First-principles data

* SnPrNaSe3 (No. 44): r2SCAN+rVV10 ρ 5.26 g/cm^3, energy relative to competing phases 32 meV per atom
* Mg4Te3Se (No. 115): r2SCAN+rVV10 ρ 3.70 g/cm^3, energy relative to competing phases 19 meV per atom, cohesive energy per atom 3.31 eV atom⁻¹
* HfFeTe (No. 216): r²SCAN ρ 11.03 g/cm^3, energy relative to competing phases 282 meV per atom, cohesive energy per atom 4.77 eV atom⁻¹
* W2CuN3 (No. 187): r²SCAN ρ 12.16 g/cm^3, cohesive energy per atom 6.11 eV atom⁻¹, total density of states (TDOS) at EF 0.223 per eV per atom
* NbSiB (Cmcm): r²SCAN ρ 6.23 g/cm^3, energy relative to competing phases 40 meV per atom, total density of states (TDOS) at EF 0.13 per eV per atom
* V2O5P (No. 141): r²SCAN ρ 3.94 g/cm^3, energy relative to competing phases -2 meV per atom, cohesive energy per atom 5.91 eV atom⁻¹, total density of states (TDOS) at EF 0.13 per eV per atom
* RhVO4 (P43): r²SCAN ρ 5.85 g/cm^3, energy relative to competing phases 16 meV per atom, cohesive energy per atom 5.40 eV atom⁻¹
* LiCuO2 (I41/amd): r2SCAN+U ρ 4.66 g/cm^3, energy relative to competing phases 32 meV per atom
* FeMn2Si6 (No. 123): r²SCAN ρ 4.89 g/cm^3, energy relative to competing phases 57 meV per atom, cohesive energy per atom 4.54 eV atom⁻¹, total density of states (TDOS) at EF 0.37 per eV per atom
* Ga6CdAs4Se4 (No. 216): r2SCAN+rVV10 ρ 5.22 g/cm^3, energy relative to competing phases 91 meV per atom, cohesive energy per atom 3.32 eV atom⁻¹
* In6Hg2MgP5S4 (No. 119): r2SCAN+rVV10 ρ 5.04 g/cm^3, energy relative to competing phases 112 meV per atom, cohesive energy per atom 3.19 eV atom⁻¹, total density of states (TDOS) at EF 0.16 per eV per atom
* Zn2Zr5 (No. 139): r²SCAN ρ 6.70 g/cm^3, energy relative to competing phases 25 meV per atom, cohesive energy per atom 4.63 eV atom⁻¹, total density of states (TDOS) at EF 1.02 per eV per atom
* Cu3Ni2 (No. 12): r²SCAN ρ 9.30 g/cm^3, energy relative to competing phases 45 meV per atom, cohesive energy per atom 4.15 eV atom⁻¹, total density of states (TDOS) at EF 0.58 per eV per atom
* Ba2BiZnO6 (Fm-3m): r²SCAN ρ 7.48 g/cm^3, energy relative to competing phases 69 meV per atom, cohesive energy per atom 4.38 eV atom⁻¹, total density of states (TDOS) at EF 0.53 per eV per atom
* AlB2P2N (No. 156): r²SCAN ρ 3.02 g/cm^3, cohesive energy per atom 5.38 eV atom⁻¹
* MgAs2O6 (No. 162): r²SCAN ρ 5.01 g/cm^3, energy relative to competing phases -49 meV per atom, cohesive energy per atom 4.49 eV atom⁻¹
* Na2LiTaNb2O6 (P63/mmc): r²SCAN ρ 6.85 g/cm^3, energy relative to competing phases 8 meV per atom, cohesive energy per atom 5.97 eV atom⁻¹
* ZrY2N3 (No. 164): r²SCAN ρ 6.33 g/cm^3, energy relative to competing phases 6 meV per atom, cohesive energy per atom 6.68 eV atom⁻¹, total density of states (TDOS) at EF 0.18 per eV per atom
* Sb6Te13 (No. 164): r2SCAN+rVV10 ρ 6.28 g/cm^3, energy relative to competing phases 36 meV per atom, cohesive energy per atom 2.64 eV atom⁻¹, total density of states (TDOS) at EF 0.21 per eV per atom
* Al3In4P7 (No. 44): r²SCAN ρ 3.85 g/cm^3, energy relative to competing phases 10 meV per atom, cohesive energy per atom 3.67 eV atom⁻¹
* Ti5In2O12 (No. 12): r²SCAN ρ 4.55 g/cm^3, energy relative to competing phases 66 meV per atom
* NbCo3La5O13 (No. 4): r2SCAN+U ρ 6.64 g/cm^3, energy relative to competing phases 10 meV per atom
* SnZrSi2Se6 (No. 5): r2SCAN+rVV10 ρ 4.65 g/cm^3, energy relative to competing phases 32 meV per atom, cohesive energy per atom 4.29 eV atom⁻¹
* Zn2SeS (No. 115): r²SCAN ρ 4.76 g/cm^3, energy relative to competing phases 10 meV per atom, cohesive energy per atom 3.00 eV atom⁻¹
* GeTe3O8 (No. 206): r²SCAN ρ 5.96 g/cm^3, energy relative to competing phases 29 meV per atom, cohesive energy per atom 4.01 eV atom⁻¹
* Cu2TiO4 (I41/amd): r2SCAN+U ρ 5.07 g/cm^3, energy relative to competing phases 67 meV per atom
* TlSnO3 (Pm-3m): r2SCAN+rVV10 ρ 9.29 g/cm^3, energy relative to competing phases 253 meV per atom, cohesive energy per atom 4.08 eV atom⁻¹, total density of states (TDOS) at EF 0.35 per eV per atom
* Ir3SbTe2 (No. 164): r2SCAN+D4 ρ 12.98 g/cm^3, energy relative to competing phases 569 meV per atom, total density of states (TDOS) at EF 0.58 per eV per atom
* Ba5Pd4S (P42/mmc): GGA-PBEsol ρ 6.34 g/cm^3, energy relative to competing phases 45 meV per atom, total density of states (TDOS) at EF 0.21 per eV per atom
* Ga3Zn7Cs4Sb13 (No. 161): r²SCAN ρ 5.71 g/cm^3, energy relative to competing phases -5 meV per atom, cohesive energy per atom 2.35 eV atom⁻¹
* shandite-type Pb2Pd3S2: r²SCAN ρ 9.09 g/cm^3, energy relative to competing phases 9 meV per atom, cohesive energy per atom 3.89 eV atom⁻¹, total density of states (TDOS) at EF 0.26 per eV per atom; vs experiment: Pb2Pd3S2 (laflammeite, monoclinic): density 9.41 g/cm³ (natural mineral, calculated from X-ray cell)
* ScCu2YO4 (No. 166): r²SCAN ρ 4.80 g/cm^3, energy relative to competing phases 60 meV per atom, cohesive energy per atom 5.95 eV atom⁻¹